r2SCAN+rVV10 predicts that Np₂CdRb₂Se₆ [C2/m] has a VBM-referenced center of mass of the occupied Np 5f partial DOS of -0.81 eV, an occupation n_4p per Se atom of 4.7 and a VBM-referenced center of mass of the occupied Se 4p partial DOS of -1.75 eV.

r2SCAN+rVV10 gives ScPSe₃S [P1̄] a VBM-referenced center of mass of the occupied S 3p partial DOS of -3.11 eV.

r2SCAN+rVV10 gives NbCs₂TeS₂ [C2/m] a VBM-referenced center of mass of the occupied Te 5p partial DOS of -1.68 eV, an occupation n_3p per S atom of 4.7 and a VBM-referenced center of mass of the occupied S 3p partial DOS of -3.01 eV.

r2SCAN predicts that Cr₃GaS₅ [P1] has a VBM-referenced center of mass of the occupied S 3p partial DOS of -3.32 eV.